DFT results

compound	system	theory	remark	shortest N–Si bond length [angstrom]	max. N-Si bond distance [angstrom]	N(surface)-Zr(adsorbate) bond distance [angstrom]
adsorbate-free β-Si3N4(0001)	surface N atom (bonded to 2 Si, and to Zr of the adsorbate; 0.3 Å below the adsorbate-free surface's top heavy atom; one of 3 alike) beside intact adsorbed ZrCp(NMe2)3, coverage 0.67 per nm²	r2SCAN+rVV10	the surface is metastable, as it has a lower form; partly dissociated, with a bond stretched by over 18%	1.69	1.73	2.32